At the HSE06 hybrid DFT level, a Ga vacancy near the interface of pseudomorphic Al0.25Ga0.75N on GaN(0001) (4.2 Å into the Al0.25Ga0.75N from interface 1, the Ga face, (0001), of GaN against Al0.25Ga0.75N, at a site bonded to 4 N, Fermi level at the VBM of GaN, against α-Ga) (remark: one site in one model; the defect moves or rebonds away from this site; a hybrid's energy for a metal is a doubtful reference; not checked against measurements) shows a ΔH_f (q = +2) of 6.48 eV.
According to rev-vdW-DF2, the H adatom on Si-terminated tetragonal WSi2(112) at an initial O coverage of 7.2 nm⁻² (supercell area of 1.24 nm²) (remark: this method missed its lab check on clean surfaces; the surface itself rearranges; the layer rearranges into a lower form than its reference; the search may have missed a lower arrangement of the layer; may include a further rebuilding of the surface) has a ΔE_f (vs. H2(g)) of -0.48 eV and an adsorption energy relative to that on the clean surface (positive = destabilized) of 0.09 eV.
At the RPBE//rev-vdW-DF2 level, CH2CHC adsorbed on Al/Cu-terminated θ-CuAl2(101) (remark: the same calculation in rev-vdW-DF2 missed its lab check) shows an E_f (vs. CH4(g), H2(g)) of 4.64 eV.
At the RPBE//rev-vdW-DF2 level, atomic H adsorbed on Al/Ni-terminated NiAl(110) precovered with 14.9 H per nm² (0.94 nm² cell) (remark: the same calculation in rev-vdW-DF2 missed its lab check on clean surfaces; the layer rearranges into a higher form than its reference, and a lower one may exist) shows a ΔE_f (vs. H2(g)) of 0.01 eV and an adsorption energy relative to that on the clean surface (positive = destabilized) of 0.18 eV.
At the HSE06 hybrid DFT level, C_i near the SiO2/4H-SiC(1-100) interface (1.0 Å into the amorphous SiO2 from interface 2, bonded to 1 C + 1 O at charge +2, bonded to 1 C + 1 O + 1 Si at charge -2, Fermi level at the VBM of 4H-SiC, against graphite) (remark: one site in one model; includes a wider rearrangement of the stack; the defect moves or rebonds away from this site; not converged with the cell's size; not checked against measurements) shows a ΔH_f (q = 0) of 1.16 eV.
At the HSE06 hybrid DFT level, an O vacancy near the interface of HfO2/SiO2 on Si(001) (model 2) (2.0 Å into the amorphous HfO2 from interface 3, the second interface of SiO2 with HfO2, at a site bonded to 3 Hf, Fermi level at the VBM of Si, against O2 molecules) (remark: one site in one model; the defect moves or rebonds away from this site; a lower structure may be missing; not checked against measurements) shows a ΔH_f (q = +2) of 2.84 eV.
According to HSE06 hybrid DFT, an O vacancy near the interface of GeO2 on Ge(110) (2.0 Å into the amorphous GeO2 from interface 1, at a site bonded to 2 Ge, Fermi level at the VBM of Ge, against O2 molecules) (remark: one site in one model; not checked against measurements) has a ΔH_f (q = 0) of 2.76 eV.
At the HSE06 hybrid DFT level, interstitial Cu in the Si4O5N2/Si(001) interface region (0.0 Å into the Si from interface 2, bonded to 1 H + 1 N + 1 O + 2 Si at charge +1, Fermi level at the VBM of Si, against fcc Cu) (remark: one site in one model; a hybrid's energy for a metal is a doubtful reference; not checked against measurements) shows a ΔH_f (q = +1) of 0.85 eV.